First-principles data

| formula | space group | theory | heat of formation [eV per atom] |
|---|---|---|---|
| Sn3PbSi2 | Imm2 | r2SCAN+rVV10 | 0.21 |
| TaVCo6 | Cmmm | DFT-PBEsol | -0.15 |
| YRh2PtB | P4/mmm | DFT (r2SCAN) | -0.91 |
| Mg3Sc4Rh | P4/mmm | DFT (r2SCAN) | -0.30 |